Calculated properties

D03 Fe3Ga / r²SCAN, with independent particles / film's extinction coefficient k at 365 nm 2.81 / film's refractive index n at 365 nm 2.17
Fe2Al3 (I4/mmm) / r²SCAN, with independent particles / film's extinction coefficient k at 365 nm 2.13 / film's refractive index n at 365 nm 3.18